First-principles data

r2SCAN+rVV10 run on cubic ThO2(111) on top of trigonal InSiTe3(0001) finished: work of interfacial separation = 0.434 J m-2, shortest distance across the interface = 3.56 Å, interface dipole potential step ΔV = 0.198 eV
r2SCAN+rVV10 with HSE06 band edges run on cubic GaAs(110)/cubic SrTiO3(110) finished: valence band offset ΔEv (positive if lower in SrTiO3) = 3.16 eV, conduction band offset ΔEc (positive if lower in SrTiO3) = 1.13 eV [experimental value: the interface of GaAs with SrTiO3: valence band offset 2.5 eV (GaAs's edge is the higher, film, oxide grown by MBE, XPS), conduction band offset 0.6 eV (in size, MBE film, XPS)]
r2SCAN+rVV10 run on Sc3InO in P6_3/mmc, No. 194 finished: adhesion energy per unit area on Mg(0001) calculated with r2SCAN+rVV10 = 2.00 J m-2, wetting ratio Wad/2γ with Mg(0001) (r²SCAN+rVV10) = 1.41
DFT-r2SCAN run on cubic zirconium trialuminide finished: crystallographic density Dx = 4.19 g/cc, decomposition energy (negative if stable) = 24 meV atom⁻¹, cohesive energy (E_coh) = 4.62 eV atom⁻¹, D(EF) = 0.42 per eV per atom [experimental value: ZrAl3 (tetragonal, I4/mmm): density 4.1 g/cm³]
r2SCAN+rVV10 run on cubic MgCu2(110) on top of orthorhombic SrGd2O4(001) (remark: this method failed a lab check: work of separation) finished: work of interfacial separation = 1.28 J m-2
r2SCAN+rVV10 with HSE06 band edges run on cubic Pt(110)/trigonal La2O3(01-11) (remark: this method failed a lab check: a barrier's change between two metals on one substrate) finished: n-type barrier height = 2.82 eV, p-type barrier height = 2.45 eV
DFT-r2SCAN run on Cd3GeO5 in P2_1, No. 4, (10-1) surface finished: γ_surf = 0.85 J m-2
r2SCAN with HSE06 band edges run on Ti2AlN/BeTe(001) interface (remark: this method failed a lab check: a barrier's change between two contacts on one III–V crystal; this method failed a lab check: a barrier's change between two nitrides or other such compounds on Si or Ge) finished: n-type barrier height = 1.85 eV, p-type barrier height = 0.558 eV
HSE06 + SOC run on Al0.6875Ga0.3125P0.625Sb0.375/GaAs on GaAs(001) finished: conduction band offset ΔEc (positive if lower in Al0.6875Ga0.3125P0.625Sb0.375) = -0.127 eV, valence band offset ΔEv (positive if lower in GaAs) = 0.0228 eV, calculated band gap Eg of Al0.6875Ga0.3125P0.625Sb0.375 = 1.41 eV, calculated band gap Eg of GaAs = 1.30 eV
r2SCAN+rVV10 run on hexagonal Zr3Al3C5(0001) on top of cubic BAs(111)A, coincidence cell 2 finished: shortest distance across the interface = 2.11 Å, interface dipole potential step ΔV = -1.60 eV
r2SCAN+rVV10 run on two-layer InOCl slab (remark: this method failed a lab check: normal stiffness) finished: interfacial normal stiffness = 33.7 GPa/nm
dielectric-dependent PBE0 run on a-Mg2Ta2O7–GaN interface (remark: a learned potential made the glass) finished: calculated insulator bandgap Eg = 6.29 eV
r2SCAN+rVV10 run on P2/c MgWO4(110) on F-43m CdS(110) finished: work of interfacial separation = 0.404 J m-2, shortest distance across the interface = 2.32 Å, interface dipole potential step ΔV = -0.387 eV
r2SCAN+rVV10 with HSE06 band edges run on cubic PbSe(100)/tetragonal CuAlTe2(110), coincidence cell 3 finished: valence band offset ΔEv (positive if lower in CuAlTe2) = -0.0916 eV, conduction band offset ΔEc (positive if lower in CuAlTe2) = -1.89 eV
r2SCAN+rVV10 run on rhombohedral LaCuO3(10-14) on top of hexagonal LaGa2(0001) finished: work of interfacial separation = 5.87 J m-2, shortest distance across the interface = 2.25 Å, CPD = 2.47 eV
r2SCAN+rVV10 run on monolayer WS2 on TiS2 finished: Wad (unrelaxed) = 0.281 J m-2, height of the monolayer above the substrate surface = 3.32 Å, WF of the contact = 5.95 eV, vacuum level with the sheet relative to that without it = -0.219 eV
r2SCAN+rVV10 with HSE06 band edges run on hexagonal Co(0001)/cubic GaP(111)A, coincidence cell 2 (remark: this method failed a lab check: a barrier's change between two metals on one substrate) finished: n-type barrier height = 1.65 eV, p-type barrier height = 0.567 eV
r2SCAN+rVV10 with HSE06 band edges run on P42/nmc ZrO2(100) on I-43d Bi4Si3O12(110) finished: valence band offset ΔEv (positive if lower in Bi4Si3O12) = -1.08 eV, conduction band offset ΔEc (positive if lower in Bi4Si3O12) = -0.221 eV
r2SCAN+rVV10 run on cubic ScSb(100) on top of cubic CaSe(100), coincidence cell 2 finished: shortest distance across the interface = 2.90 Å, interface dipole potential step ΔV = 0.670 eV
r2SCAN+rVV10 with HSE06 band edges run on cubic LiBr(100)/rhombohedral RbLaO2(10-14) finished: valence band offset ΔEv (positive if lower in RbLaO2) = -0.234 eV, conduction band offset ΔEc (positive if lower in RbLaO2) = 1.15 eV
r2SCAN+rVV10 with HSE06 band edges run on Sb(01-12) contact to ML ZrS2 (remark: this method failed a lab check: a barrier's change between two contacts, against spectra) finished: n-type barrier height = 0.267 eV, p-type barrier height = 1.72 eV
r2SCAN+rVV10 with HSE06 band edges run on tetragonal FeGa3(001)/orthorhombic ZnCl2(010) finished: valence band offset ΔEv (positive if lower in ZnCl2) = 4.14 eV, conduction band offset ΔEc (positive if lower in ZnCl2) = -0.507 eV
r2SCAN+rVV10 with HSE06 band edges run on cubic NaCl(100)/rhombohedral B6O(0001) finished: valence band offset ΔEv (positive if lower in B6O) = -2.21 eV, conduction band offset ΔEc (positive if lower in B6O) = 1.68 eV
r2SCAN+rVV10 run on cubic HfW2(111) on top of hexagonal K3Sb(0001) (remark: this method failed a lab check: work of separation) finished: work of interfacial separation = 1.25 J m-2